First-principles data

When one NO molecule in a-SiCN:H with 39 at.% H (modeled as Si$_{36}$N$_{22}$C$_{28}$H$_{54}$) is calculated with transition-state theory on r2SCAN+rVV10 (remark: not checked against measurements; the glass is a bond-switching model; the search can miss sites where the gas takes an electron or reacts; uncertain by an order of magnitude or more; a real film may be far more permeable; in some cells the barrier is only a lower bound for its path, or the top is approximate, as no saddle converged), the log10 of the permeability in mol/(m s Pa) (dilute gas, 25 °C, median over 5 cells) is -18.7, the log10 of the permeability in mol/(m s Pa) (dilute gas, 200 °C, median over 5 cells) is -17.4 and the log10 of the permeability in mol/(m s Pa) (dilute gas, 400 °C, median over 5 cells) is -16.7.
When one triplet O2 molecule in porous OSG (SiCOH) with CH3/Si = 2/3 (Si$_{27}$C$_{18}$O$_{45}$H$_{54}$ cell) (at the limiting aperture of a single model cell, centered 3 Å from the closest atom of the undeformed glass, with a nearest contact of 2.84 Å from diffusant O to network H) is calculated with transition-state theory on r2SCAN+rVV10 (remark: not checked against measurements; the glass is a bond-switching model; the search can miss sites where the gas takes an electron or reacts; may be far too high, as there is hardly a barrier; a lower path may be missing; the top is approximate, as no saddle converged; uncertain by an order of magnitude or more; a real film may be far more permeable), the log10 of the permeability in mol/(m s Pa) (that cell's, dilute gas, 25 °C) is -11.1, the log10 of the permeability in mol/(m s Pa) (that cell's, dilute gas, 200 °C) is -11.6 and the log10 of the permeability in mol/(m s Pa) (that cell's, dilute gas, 400 °C) is -11.8.